Simulation summary

[r²SCAN+rVV10] MoN(0001)/w-GaN(0001)/MoN(0001) junction in short circuit with N termination of both electrodes, 8 cation planes thick, NiAs-type MoN strained to fit the film, abrupt single-domain model, at the interface that the polarization points toward (remark: not checked against measurements; an electrode reconstructed): areal density of contacts from the film's Ga to the electrode's N = 11.4 per nm², shortest length of contacts from the film's Ga to the electrode's N = 2.01 Å, mean length of contacts from the film's Ga to the electrode's N = 2.01 Å, areal density of contacts from the film's Ga to the electrode's Mo = 11.4 per nm², shortest length of contacts from the film's Ga to the electrode's Mo = 3.25 Å, mean length of contacts from the film's Ga to the electrode's Mo = 3.26 Å